lanthanum telluride (La7Te8) in Fm-3m / r²SCAN+rVV10 / density: 6.19 g/cm³ / energy above competing phases: 8 meV/atom / cohesive energy: 5.16 eV/atom / states at Fermi level: 0.53 per eV per atom
Lu2In2Te3Se in R-3m / Meep, on r²SCAN with the gap of HSE06 / wire-grid extinction ratio at 365 nm: 41.3 dB / wire-grid transmittance at 365 nm: 52 %